{"compound": "B at the Σ5(001) twist GB in fcc Rh", "system": "boundary loaded with 1.38 solute atoms per nm²", "method": "RPBE", "remark": "the same calculation in r2SCAN missed its lab check", "segregation energy from its most stable site in bulk Rh (negative if bound) (most stable site) [eV]": -0.84}
{"compound": "gas-phase reaction RuCl3 + SiH4 → RuHCl2 + SiH3Cl", "method": "ωB97M(2)//PBE0-D3(BJ)", "remark": "not checked against measurements", "reaction enthalpy at 298 K [kJ/mol]": -59.7}
{"compound": "Si", "system": "Br on a lattice site (Br_Si)", "method": "r2SCAN with HSE06 band edges", "lowest stable charge [e]": 0.00}
{"compound": "gaseous Rh(acac)(cod)", "system": "acac: acetylacetonate, cod: 1,5-cyclooctadiene", "method": "ωB97M-V//PBE0-D3(BJ)", "ground-state spin multiplicity": 1}